formula & system & observed & theory & melting temperature [K] \\
\hline
zincblende GaSb & - & melting point = 980 K (sphalerite) & r²SCAN & 1083 \\
rocksalt ClK & at 2 GPa & ClK (rock-salt, Fm-3m) at ambient pressure: melting point = 770 °C, or 1043 K & r²SCAN & 1219 \\
gray antimony (Sb) & - & melting point = 630 °C, or 903 K (rounded to nearest 10 C) & GGA-PBEsol & 754.2 \\
NaCl-type INa & at 1 GPa & INa (Fm-3m) at ambient pressure: melting point = 933.2 K & r²SCAN & 1132 \\